r2SCAN+U+rVV10 predicts that σ-Ni₂P₂O₇ has a largest atomic moment of 1.73 μB, a magnetisation of 0.00 T and a lead of parallel spins over the best other order of -3 meV per magnetic atom.

r2SCAN+U predicts that CoO₂ (space group C2/m) has a largest atomic moment of 0.88 μB, a magnetisation of 0.00 T and a lead of parallel spins over the best other order of -11 meV per magnetic atom.

r2SCAN meta-GGA gives LiY₁₂Co₆ (space group Im3̄) (remark: the magnetic order is undecided) a largest atomic moment of 0.90 μB, a magnetisation of 0.00 T, a size of the spin polarisation at Fermi level of 23 % and a lead of parallel spins over the best other order of 4 meV per magnetic atom.

r2SCAN meta-GGA predicts that Ti₂MnFe₃ (space group P6₃/mmc) has a largest atomic moment of 2.87 μB, a magnetisation of 1.00 T and a size of the spin polarisation at Fermi level of 32 %.

r2SCAN meta-GGA gives VCr₂C₂ (space group Cmcm) a largest atomic moment of 1.83 μB, a magnetisation of 0.00 T, a size of the spin polarisation at Fermi level of 0.00 % and a lead of parallel spins over the best other order of -116.9 meV per magnetic atom.

r2SCAN meta-GGA predicts that Hf₆Co₁₆Si₇ (space group Fm3̄m) has a largest atomic moment of 1.13 μB, a magnetisation of 0.00 T, a size of the spin polarisation at Fermi level of 0.00 % and a lead of parallel spins over the best other order of -24 meV per magnetic atom.

r2SCAN meta-GGA predicts that Fe₃NiSi (space group R3̄m) has a largest atomic moment of 2.94 μB, a magnetisation of 1.65 T, a size of the spin polarisation at Fermi level of 35 % and a lead of parallel spins over the best other order of 31 meV per magnetic atom.

r2SCAN+U gives RbLi2FeO3 (space group Cmcm) a largest atomic moment of 3.65 μB, a magnetisation of 0.00 T and a lead of parallel spins over the best other order of -152 meV per magnetic atom.

r2SCAN meta-GGA gives FeCo₄Al (space group C2/m) a largest atomic moment of 2.99 μB, a magnetisation of 1.64 T, a size of the spin polarisation at Fermi level of 60 % and a lead of parallel spins over the best other order of 59 meV per magnetic atom.

r2SCAN+U gives BaV₈O₁₆ (space group P1̄) (remark: the magnetic order is undecided) a largest atomic moment of 1.40 μB, a magnetisation of 0.40 T and a lead of parallel spins over the best other order of 1 meV per magnetic atom.

r2SCAN meta-GGA predicts that NiCrO4 (space group Cmcm) has a largest atomic moment of 1.57 μB, a magnetisation of 0.00 T and a lead of parallel spins over the best other order of -15 meV per magnetic atom.

r2SCAN meta-GGA predicts that HfTaRe (space group P4/nmm) (remark: the magnetic order is undecided) has a largest atomic moment of 0.27 μB, a magnetisation of 0.00 T, a size of the spin polarisation at Fermi level of 0.00 % and a lead of parallel spins over the best other order of -1 meV per magnetic atom.

r2SCAN meta-GGA predicts that CaMn₃V₄O₁₂ (space group Im3̄) has a largest atomic moment of 3.54 μB, a magnetisation of 1.10 T, a size of the spin polarisation at Fermi level of 100 % and a lead of parallel spins over the best other order of 15 meV per magnetic atom.

r2SCAN+U predicts that Ba₃Cr₂O₈ (space group C2) has a largest atomic moment of 0.77 μB, a magnetisation of 0.11 T and a lead of parallel spins over the best other order of 1 meV per magnetic atom.

r2SCAN+U+rVV10 predicts that Cu2CoO4 (space group Fd-3m) has a largest atomic moment of 2.27 μB, a magnetisation of 0.17 T, a size of the spin polarisation at Fermi level of 12 % and a lead of parallel spins over the best other order of -110 meV per magnetic atom.

r2SCAN meta-GGA gives MnNiRhIn (space group F4̄3m) a largest atomic moment of 3.94 μB, a magnetisation of 1.00 T, a size of the spin polarisation at Fermi level of 40 % and a lead of parallel spins over the best other order of 78.2 meV per magnetic atom.